HSE06+D3(BJ) gives ZrPt2S5Se (P3m1) a min. optical phonon freq. at Γ (imag. as negative) of 36.94 cm⁻¹. r²SCAN-L predicts that Cu5Ge (R32) ((0001) biaxial strain, ε = +2.4%) has a mean density of states in a window of roughly ±0.2 eV centred on EF of 0.314 states/eV per atom, a strain energy per atom of 10.59 meV per atom and a half-trace of the in-plane stress tensor (compression negative) of 4.846 GPa.